Crystal  System  Theory  Length of the newly formed Se-Ge bond in the product [Å]  Length of the newly formed H-Ge bond in the product [Å]
clean Ge(001)-2×1  reaction H2Se(g) → SeH* + H* (dissociative adsorption) at neighbouring atoms of two dimers in one row (bare Ge and bare Ge), 2.56 nm² cell  r2SCAN+rVV10  2.40  1.53